First-principles data

Be2Te7Cl6 (space group Pnnm)
functional: r2SCAN+rVV10 shifted to the HSE06 gap
zero-frequency electronic refractive index: 2.79
high-frequency dielectric constant ε∞: 7.78
refractive index n (λ = 589 nm): 3.52
optical birefringence (λ → ∞): 0.673
birefringence at 589 nm: 1.379
photon energy hν at the 1 per micron onset of direct absorption: 2.22 eV